Calculated properties

1. Lu2CrSbO7 in Imma, temperature: 300: r²SCAN+U (remark: without scattering by spins) r2SCAN+U Boltzmann-transport lattice thermal conductivity κl along the highest-κ direction at 300 K 2.36 W m-1 K-1, average κL at 300 K without isotope scattering (r2SCAN+U, phonon BTE) 2.13 W m-1 K-1, lattice thermal conductivity along the a axis at 300 K from the Boltzmann transport equation with r2SCAN+U 2.36 W m-1 K-1, b-axis lattice thermal conductivity κl at T = 300 K from Boltzmann transport theory at the r²SCAN+U level 2.05 W m-1 K-1, κL along c at 300 K (r2SCAN+U, phonon BTE) 1.98 W m-1 K-1
2. Fe2Al2As2O9 in Pbam, temperature: 300: r²SCAN+U (remark: without scattering by spins) r2SCAN+U Boltzmann-transport lattice thermal conductivity κl along the highest-κ direction at 300 K 11.85 W m-1 K-1, average κL at 300 K without isotope scattering (r2SCAN+U, phonon BTE) 9.20 W m-1 K-1, lattice thermal conductivity along the a axis at 300 K from the Boltzmann transport equation with r2SCAN+U 6.01 W m-1 K-1, b-axis lattice thermal conductivity κl at T = 300 K from Boltzmann transport theory at the r²SCAN+U level 9.62 W m-1 K-1, κL along c at 300 K (r2SCAN+U, phonon BTE) 11.85 W m-1 K-1